Simulation summary

Compound & Symmetry & Case & Functional & Result \\
\hline
tetragonal Al2Ga2In3As7 & I-4m2, no. 119 & - & DFT-HSE06 & computed widest band gap in the vicinity of the Fermi level 1.164 eV; computed HOMO-LUMO energy gap ΔE_HL 1.164 eV \\
(001) orthorhombic ZrSc2N3 surface & Immm, no. 71 & 19.1 Å film & HSE12s & density of states N(E) averaged over approximately E_F ± 0.2 eV 0.238 states/eV per atom \\
(100) tetragonal CuNiZr4 surface & I422, no. 97 & 6.5 Å film & DFT-r2SCAN & density of states N(E) averaged over approximately E_F ± 0.2 eV 1.117 states/eV per atom \\
tetragonal Sc5PSe4 & I4/m, no. 87 & - & DFT-r2SCAN & E_f -1.86 eV per atom \\